compound  system  method  remark  reaction energy (from the separated reactants to the adsorbed products) [eV]
bare Ru(0001)  reaction Ru(tmm)(CO)3 → Ru(tmm)(CO)2* + CO* (Ru(tmm)(CO)3 = tricarbonyl(trimethylenemethane)ruthenium) at a full inhibitor layer of ethanethiol (bound by EtSH → C2H5S* + ½ H2; 6.3 per nm²), 1.57 nm² cell  optB88-vdW//r2SCAN+rVV10  not checked against measurements; a spectator ligand has slipped on or left its metal; the inhibitors move aside, over an unknown barrier  2.36